## SnPbSi4Ge6 [Pm], -4.5% biaxial strain in the (010) plane
optB88-vdW results
cell volume per atom: 24 Å³ per atom

## purple plague (AuAl2)
DFT (PBE) results
elastic stiffness c44: 51.38 GPa
νH: 0.333
isotropic aggregate VP: 4.615 km s⁻¹
polycrystalline transverse sound velocity: 2.312 km s⁻¹
Debye temperature (elastic): 292.1 K
lab value: Debye temperature = 297 K (CaF2 type, calorimetric, from 1.4-4.2 K heat capacity, low-temperature calorimetry)